First-principles data

Task: estimate the DFT (r2SCAN) result for the (110) surface of Sc4RhGa3 (space group P4/mmm) (thickness t = 4.7 Å).
Answer: mean NN distance 2.770 Å, vertical distance between the film's topmost and bottommost nuclei 2.670 Å and minimum distance between any two atoms 2.605 Å

Q: What does DFT (r2SCAN) give for the (100) surface of ordered W0.8Mo0.2 (space group I4/m) (thickness t = 10.6 Å)?
A: The mean NN distance is 2.666 Å, the vertical distance between the film's topmost and bottommost nuclei is 9.526 Å and the minimum distance between any two atoms is 2.593 Å.

Q: What does DFT (r2SCAN) give for the (100) surface of AgAl3 (space group P4/nmm) (thickness t = 5.7 Å)?
A: The mean NN distance is 2.705 Å, the vertical distance between the film's topmost and bottommost nuclei is 4.723 Å and the minimum distance between any two atoms is 2.669 Å.

Task: estimate the DFT (r2SCAN) result for the (110) surface of MgY3Pd2CuAl2 (space group Amm2) (thickness t = 7.5 Å).
Answer: mean NN distance 2.682 Å, vertical distance between the film's topmost and bottommost nuclei 6.876 Å and minimum distance between any two atoms 2.500 Å

Task: estimate the DFT (r2SCAN) result for the (001) surface of HfTiSi (space group P4/nmm) (14.5 Å film).
Answer: mean NN distance 2.686 Å, vertical distance between the film's topmost and bottommost nuclei 11.97 Å and minimum distance between any two atoms 2.658 Å

Q: What does DFT (r2SCAN) give for the (101) surface of Sc3Pt2In (space group P4/mmm) (thickness t = 6.3 Å)?
A: The mean NN distance is 2.704 Å, the vertical distance between the film's topmost and bottommost nuclei is 4.989 Å and the minimum distance between any two atoms is 2.562 Å.

Task: estimate the DFT (r2SCAN) result for the (110) surface of Ti2TaBi (space group P4/mmm) (thickness t = 9.8 Å).
Answer: mean NN distance 2.787 Å, vertical distance between the film's topmost and bottommost nuclei 8.375 Å and minimum distance between any two atoms 2.672 Å

Q: What does hybrid DFT (HSE06) give for the (110) surface of ZrPbO4 (space group I41md) (12.3 Å film)?
A: The mean NN distance is 2.056 Å, the vertical distance between the film's topmost and bottommost nuclei is 11.89 Å and the minimum distance between any two atoms is 1.978 Å.

Task: estimate the DFT-PBEsol result for a (010) film of Sc4FeGa (about 12 Å thick (on the ordered crystal's own axes), with Ti for the outermost Sc).
Answer: mean NN distance 2.559 Å, thickness between the outermost atoms 9.134 Å and distance from a substituent to the closest unsubstituted atom of the slab 2.237 Å

Q: What does DFT (r2SCAN) give for the (10-10) surface of Pt2In3 (space group P-3m1) (thickness t = 7.9 Å)?
A: The mean NN distance is 2.675 Å, the vertical distance between the film's topmost and bottommost nuclei is 6.533 Å and the minimum distance between any two atoms is 2.612 Å.

Task: estimate the hybrid DFT (HSE06) result for the (11-20) surface of NaLi4NBr2 (space group R-3m) (thickness t = 3.8 Å).
Answer: mean NN distance 2.166 Å, vertical distance between the film's topmost and bottommost nuclei 2.338 Å and minimum distance between any two atoms 1.867 Å

Task: estimate the DFT (r2SCAN) result for the (101) surface of Y5Sc4In4 (space group I4/m) (thickness t = 13.2 Å).
Answer: mean NN distance 3.028 Å, vertical distance between the film's topmost and bottommost nuclei 12.00 Å and minimum distance between any two atoms 2.844 Å